Calculated properties

Pb5SSe2Te2 in C2/m / GGA-PBEsol (remark: doubtful: it relaxed to a cell whose proportions differ from the given one's by over 8%) / electron effective mass: 0.12 m_e